Calculations on H interstitial in amorphous In-Zn-O (In:Zn = 1:1) (charge -1, with H bonded to Zn at 1.78 Å, In at 1.93 Å, Zn at 2.01 Å, and 2.31 Å from the nearest O) with r²SCAN (remark: a learned potential made the glass; this method's wavenumbers just missed their lab check) yield a wavenumber of the stiffest harmonic H mode of 1523 1/cm and a net Bader charge of H of -0.47 e.

With r²SCAN, we obtain for an O vacancy holding one H in amorphous InGaZnO4 (charge +1, with H bonded to Zn at 1.76 Å, In at 1.89 Å, and 2.76 Å from the nearest O) (remark: a learned potential made the glass; this method's wavenumbers just missed their lab check) a wavenumber of the stiffest harmonic H mode of 1414 1/cm and a net Bader charge of H of -0.47 e.

Calculations on interstitial H in amorphous Ga-Zn oxide (Ga:Zn = 2:1) (charge -1, with H bonded to Ga at 1.57 Å, and 2.52 Å from the nearest O) with r²SCAN (remark: a learned potential made the glass; this method's wavenumbers just missed their lab check) yield a wavenumber of the stiffest harmonic H mode of 1865 1/cm and a net Bader charge of H of -0.40 e.

With r²SCAN, we obtain for a-In2O3:H_i (q = -1, H–In = 1.85 Å, nearest O at 2.69 Å from H) (remark: a learned potential made the glass; this method's wavenumbers just missed their lab check) a wavenumber of the stiffest harmonic H mode of 1366 1/cm and a net Bader charge of H of -0.47 e.

With r²SCAN, we obtain for V_O containing one H in amorphous In_4Ga_2Zn_3O_x (q = +1, H–Ga = 1.56 Å, nearest O at 2.92 Å from H) (remark: a learned potential made the glass; this method's wavenumbers just missed their lab check) a wavenumber of the stiffest harmonic H mode of 1846 1/cm and a net Bader charge of H of -0.40 e.

With r²SCAN, we obtain for V_O containing one H in amorphous In_3Ga_2Zn_1O_x (q = -1, H–Zn = 1.66 Å, H–Ga = 1.74 Å, nearest O at 2.50 Å from H) (remark: a learned potential made the glass; this method's wavenumbers just missed their lab check) a wavenumber of the stiffest harmonic H mode of 1420 1/cm and a net Bader charge of H of -0.48 e.

With r²SCAN, we obtain for H interstitial in amorphous In-Zn-O (In:Zn = 1:3) (q = -1, H–Zn = 1.67 Å, H–In = 1.79 Å, nearest O at 2.51 Å from H) (remark: a learned potential made the glass; this method's wavenumbers just missed their lab check) a wavenumber of the stiffest harmonic H mode of 1792 1/cm and a net Bader charge of H of -0.41 e.

With r²SCAN, we obtain for V_O containing one H in amorphous In_1Ga_1Zn_4O_x (q = -1, H–Ga = 1.65 Å, H–Zn = 1.72 Å, nearest O at 2.79 Å from H) (remark: a learned potential made the glass; this method's wavenumbers just missed their lab check) a wavenumber of the stiffest harmonic H mode of 1683 1/cm and a net Bader charge of H of -0.45 e.

Calculations on interstitial H in a non-crystalline In-Ga-Zn mixed oxide (In:Ga:Zn = 5:1:6 by moles of metal) (-1 charge state, H coordinated by three Zn (1.74, 1.74, 1.77 Å) and 2.51 Å from the closest O) with r²SCAN (remark: a learned potential made the glass; this method's wavenumbers just missed their lab check) yield a wavenumber of the stiffest harmonic H mode of 1329 1/cm and a net Bader charge of H of -0.44 e.

With r²SCAN, we obtain for interstitial H in a non-crystalline In-Ga-Zn mixed oxide (In:Ga:Zn = 2:3:1 by moles of metal) (q = -1, H–Ga = 1.87 Å, H–In = 1.95 Å, nearest O at 2.40 Å from H) (remark: a learned potential made the glass; this method's wavenumbers just missed their lab check) a wavenumber of the stiffest harmonic H mode of 1245 1/cm and a net Bader charge of H of -0.50 e.

With r²SCAN, we obtain for interstitial H in a non-crystalline In-Ga-Zn mixed oxide (In:Ga:Zn = 3:1:1 by moles of metal) (defect charge -1, H bridging two In at 1.91 and 1.92 Å, H to nearest O 2.32 Å) (remark: a learned potential made the glass; this method's wavenumbers just missed their lab check) a wavenumber of the stiffest harmonic H mode of 1270 1/cm and a net Bader charge of H of -0.42 e.

With r²SCAN, we obtain for an O vacancy with one H inside, in amorphous InGaO (cation ratio In:Ga = 2:1) (q = +1, H–Ga = 1.55 Å, nearest O at 2.70 Å from H) (remark: a learned potential made the glass; this method's wavenumbers just missed their lab check) a wavenumber of the stiffest harmonic H mode of 1916 1/cm and a net Bader charge of H of -0.40 e.

Calculations on V_O containing one H in amorphous In_1Ga_3Zn_6O_x (q = -1, H–Zn = 1.67 Å, H–In = 1.90 Å, nearest O at 2.52 Å from H) with r²SCAN (remark: a learned potential made the glass; this method's wavenumbers just missed their lab check) yield a wavenumber of the stiffest harmonic H mode of 1582 1/cm and a net Bader charge of H of -0.44 e.

With r²SCAN, we obtain for an O vacancy with one H inside, in amorphous InGaO (cation ratio In:Ga = 3:1) (q = +1, H–Ga = 1.59 Å, nearest O at 2.67 Å from H) (remark: a learned potential made the glass; this method's wavenumbers just missed their lab check) a wavenumber of the stiffest harmonic H mode of 1772 1/cm and a net Bader charge of H of -0.43 e.

Calculations on an O vacancy with one H inside, in amorphous InGaO (cation ratio In:Ga = 1:2) (q = -1, H–Ga = 1.55 Å, nearest O at 2.43 Å from H) with r²SCAN (remark: a learned potential made the glass; this method's wavenumbers just missed their lab check) yield a wavenumber of the stiffest harmonic H mode of 1951 1/cm and a net Bader charge of H of -0.43 e.

With r²SCAN, we obtain for an O vacancy with one H inside, in amorphous GaZnO (cation ratio Ga:Zn = 5:1) (defect charge -1, H bridging two Ga at 1.55 and 2.13 Å, H to nearest O 2.69 Å) (remark: a learned potential made the glass; this method's wavenumbers just missed their lab check) a wavenumber of the stiffest harmonic H mode of 1949 1/cm and a net Bader charge of H of -0.41 e.